{"formula": "Ti2Cu3", "sg": "I4/mmm, No. 139", "xc": "r2SCAN", "remark": "the magnetic order is undecided", "maximum local magnetic moment [μB]": 0.48, "saturation magnetization [T]": 0.00, "absolute spin polarisation at the Fermi level [%]": 0.00, "lowest energy among non-FM spin configurations, referenced to FM [meV per magnetic atom]": -3}
{"formula": "Gd5MgAl4", "sg": "P4/mmm", "xc": "r2SCAN", "volume per atom [Å^3/atom]": 24.8}
{"formula": "BaLa2ZnO5(102) slab", "sg": "I4/mcm, No. 140", "xc": "r2SCAN+rVV10", "ionization potential (IP) [eV]": 4.09}
{"formula": "Bi2NiMnO6(100) slab", "sg": "C2/c, No. 15", "xc": "r2SCAN+U", "surface energy [J m⁻²]": 1.03}